{"formula": "Ga₂CO", "sg": "P3m1", "xc": "DFT (PBE)", "formation energy from the elements [eV per atom]": -0.46}
{"formula": "Ga₂In₂PSb₃", "sg": "R3m", "xc": "SevenNet-l3i5 (machine-learned potential)", "formation energy from the elements [eV per atom]": -0.10}
{"formula": "Li9Si4", "sg": "P63/mmc", "xc": "r2SCAN meta-GGA", "remark": "doubtful: it includes the strain energy of another functional's geometry", "formation energy from the elements [eV per atom]": -0.26}
{"formula": "Pt₂Pd₂GeSi₃", "sg": "Pm", "xc": "DFT (PBEsol)", "formation energy from the elements [eV per atom]": -0.64}